the aqueous species Sc(C10H12N2O8)(H2O)⁻ (pentagonal bipyramidal, singlet, ligand bound by 2 amine N and 4 carboxyl O; ligand, in any protonation state: ethylenediaminetetraacetate) was studied in B3LYP-D4/C-PCM with 12 explicit outer waters (remark: a structure keeps a stray imaginary mode), where its mean bond length from Sc to the ligand's carboxyl O equals 2.119 Å, its mean bond length from Sc to the ligand's amine N equals 2.431 Å, its mean bond length from Sc to water equals 2.148 Å, its number of hydrogen bonds donated to the outer waters equals 2 and its number of hydrogen bonds accepted from the outer waters equals 7.